Q: What does DFT-r2SCAN give for an In atom (neighbours O at 2.03, 2.03, 2.09 and 2.41 Å; nearest metal In at 2.83 Å; 3.02 Å from the defect) at an O vacancy holding one H (charge 0; as H on metal; the missing O was bonded to 1 In, 1 Ga and 1 Zn; nearest metals Zn at 1.4 Å, Ga at 2.0 Å, In at 3.0 Å, In at 3.2 Å and Ga at 3.3 Å) in amorphous InGaZnO4 (cooled at 270 K/ps) (remark: not checked against measurements; a learned potential made the glass; it may ionize in a larger cell; this method's Ga and In couplings were 30 to 70% too small in two measured radicals; the isotropic part lacks core polarization; this form is never the stable one in HSE06)?
A: The Fermi contact term for ¹¹⁵In is 1268 MHz, the principal ¹¹⁵In hyperfine coupling constant of least magnitude is 1216 MHz, the intermediate-magnitude principal value of the ¹¹⁵In hyperfine tensor is 1223 MHz and the ¹¹⁵In hyperfine interaction along the principal axis of strongest coupling is 1367 MHz.